Calculated properties

near-interfacial V_O defect (neighbor substitution: 2 Hf → 2 La) in the all-amorphous HfO2/SiO2 heterostructure, 2.7 Å deep in a-HfO2, measured from interface 1 by HISS (remark: one site in one model; a metastable level in HSE06; includes a wider rearrangement of the stack; involves a charge at which the stack's own anions bond to each other; the same calculation in HSE06 missed its lab check) => (+2/+1) charge transition level above the a-HfO2 VBM 2.30 eV
gaseous Li2(hmds)2(C4H10O)2 in the saturated vapor over solid Li2(hmds)2(C4H10O)2 (C4H10O has SMILES CCOCC), molecular crystal in the P-4n2 structure, primitive cell of 2 formula units by PBE0-D4//rev-vdW-DF2 (remark: the same calculation in rev-vdW-DF2 missed its lab check on differences between like compounds; melting and decomposition are ignored; this method overstates metal-organics' vapor pressures, on average over tenfold; a very soft mode may overstate the entropy and pressure) => molar fraction at a saturation vapour pressure of 1 Torr 0.96
zincite (zinc monoxide), (Ag(Zn)–N(O)) defect complex, lowest-energy structure taken separately for each charge by HSE (remark: not checked against measurements) => defect relaxation volume in charge state -1 at EF = E_VBM 7.9 Å^3, relaxation volume (charge state -1, electron reservoir at the CBM) 5.3 Å^3, linear strain dependence of the formation energy under in-plane biaxial tension on (001), defect charge -1, Fermi level pinned at the valence band edge -104 meV/%, formation energy change per unit tensile strain under [100] uniaxial stress, q = -1, EF at the valence band maximum -29 meV/%
gaseous RuF2Cl2, name: dichlorodifluororuthenium by G0W0@ωB97X-D3(BJ)//ωB97X-D3(BJ) (remark: not checked against measurements; a ground state's spin is unsure) => EB of occupied level 19 (numbered from the HOMO, degenerate levels grouped) 15.8 eV, EB of occupied level 20 (numbered from the HOMO, degenerate levels grouped) 16.9 eV, EB of occupied level 21 (numbered from the HOMO, degenerate levels grouped) 17.0 eV, EB of occupied level 22 (numbered from the HOMO, degenerate levels grouped) 17.2 eV, EB of occupied level 23 (numbered from the HOMO, degenerate levels grouped) 17.6 eV, EB of occupied level 24 (numbered from the HOMO, degenerate levels grouped) 25.6 eV
zinc-blende gallium monoarsenide in F-43m, O(As) center, μ_tot(q = +1) = 0 μB, μ_tot(q = 0) = 1 μB by r²SCAN (remark: one charge is never the lowest (negative U); such values missed their lab check) => Franck–Condon energy EFC in final charge state +1, from the ground-state geometry of initial charge state 0 0.38 eV, S (q = +1, from the q = 0 geometry) 28, energy of the effective phonon mode at charge +1, 1D configuration coordinate for the +1/0 transition 13 meV, Franck–Condon energy EFC in final charge state 0, from the ground-state geometry of initial charge state +1 0.27 eV, S (q = 0, from the q = +1 geometry) 20, energy of the effective phonon mode at charge 0, 1D configuration coordinate for the +1/0 transition 13 meV
2H-MoS2 in P63/mmc, Se on S's site next to interstitial H, 2H polytype, at the measured lattice, charge 0, C1 symmetry, local vibrational mode: the 2nd highest of 3, a bend or wag of H across its bond to S by r²SCAN => harmonic frequency shift Δω for ³⁴S substituting for one ³²S at a distance of 1.40 Å from the defect's hydrogen -0.8 cm⁻¹
clean c-TaN(100) with a distorted structure, C atom (bonded to 2 O and C, and to N of the surface) of intact adsorbed EtCOOH, adsorbed at an areal density of 0.65/nm² by PBEsol ΔSCF on r2SCAN+rVV10 geometries (remark: its lab check passed, but had no case like this; the thin slab distorts; the surface is metastable, as it has a lower form; the slab is probably too thin, so it may be 0.4 eV off; at best metastable, as a reacted form is lower) => C 1s core-level binding energy (CLBE, Fermi-level reference, aligned to one measured peak) 288.80 eV
Ge-doped wurtzite Zn0.67Mg0.33O with Ge on 4.17% of cation sites and charge-compensating vacancies on 4.17% of cation sites, zero stress, single Zn28Mg16Ge2O48 SQS, lowest-energy unconstrained switching path found, 48 f.u. reversed by HSE06 on r2SCAN+rVV10 geometries => calculated energy gap (at the transition state) 3.1 eV
diffusion of Mg in bulk bcc Mo by r²SCAN (remark: this method missed its lab check) => diffusion activation energy Q, including any defect formation 4.31 eV
acetic acid adsorbed on Si(111), with one OH on each top Si atom, coverage 0.87 × 10¹⁴ cm⁻², molecular state by rev-vdW-DF2//r2SCAN+rVV10 (remark: not checked against measurements; an idealized termination) => binding energy to the surface (negative if bound) -0.75 eV
reactant complex of the gas-phase protolysis Rh(Me-amd)(CO)2 + HBr → RhBr(CO)2 + HMe-amd, singlet; HMe-amd: N,N'-dimethylacetamidine, Me-amd: N,N'-dimethylacetamidinate by ωB97X-D3(BJ) => Rh-N bond length (bond that breaks during the reaction) 2.06 Å, MBO(Rh–N) for the bond broken during the reaction 1.03, H-Br bond length (bond that breaks during the reaction) 1.48 Å, MBO(H–Br) for the bond broken during the reaction 0.81, r(Rh–Br) for the bond made in the reaction 3.49 Å, Mayer bond order of the Rh–Br bond formed in the reaction 0.13
P_i in amorphous MoN, relaxed from the largest voids, site-averaged by RPBE on r2SCAN geometries (remark: the same calculation in r2SCAN missed its lab check; a learned potential made the glass; single hops understate the barrier to diffusion) => minimum single-hop barrier 1.51 eV, solution energy at the saddle point of the lowest-barrier hop, relative to bulk P 2.03 eV
cubic boron nitride, N(B) center, μ_tot(q = +1) = 1 μB, μ_tot(q = 0) = 0 μB by HISS => configuration-coordinate difference ΔQ between the q = +1 and q = 0 equilibrium geometries 0.98 amu^½ Å, maximum atomic displacement between charge states +1 and 0 0.23 Å
a single W adatom at a B step (with a triangular microfacet) of Ru(0001) by GGA-PBEsol (remark: the adatom is metastable, as it's lower once it enters or rearranges the surface) => dNN(Ru) at the step foot 2.41 Å, QTAIM charge at the foot of the step 0.52 e, size of the Hirshfeld local spin moment at the step foot 0.00 μ_B
zinc-blende ZnSe in F-43m, C on Zn's site by HSE (remark: a charge may not be stable; a further charge may be stable) => lowest stable charge state -2 e
a-GaZnO (Ga:Zn = 1:1), O atom (neighbours Ga at 1.94 Å (which has 4 O), Zn at 2.05 Å (4 O), Zn at 2.09 Å (5 O), Zn at 2.10 Å (5 O)), defect-free, melt-quenched sample 1, broadened by 1 eV, energy scale aligned to the experimental peak of ZnO by r2SCAN with a full core hole (remark: such values missed their lab check; a learned potential made the glass) => O K-edge XANES onset energy at σ = 0.25 Mb 531.76 eV, centre of gravity of the oxygen K-edge X-ray absorption spectrum over 528–548 eV 538.42 eV, O K-edge XANES peak energy (peak 1 of 4) 532.8 eV, E_peak (O K-edge XAS, 2nd of 4 peaks) 536.9 eV, hν at O K-edge XAS peak 3 of 4 540.2 eV, energy position of peak 4 of 4 in the O K-edge X-ray absorption near-edge structure 542.8 eV